Simulation summary

crystal	symmetry	system	theory	linear CTE at 300 K (MD, universal potential) [ppm/K]
cubic Ni₃RuAl₄	#229	temperature: 1200	PET-MAD, by classical dynamics at 300 K	13.2